First-principles data

Crystal & Symmetry & Theory & Energy of formation [eV/atom] \\
\hline
trigonal ThFr$_{2}$I$_{6}$ & P$\bar{3}$m1, No. 164 & GGA-PBEsol & -1.59 \\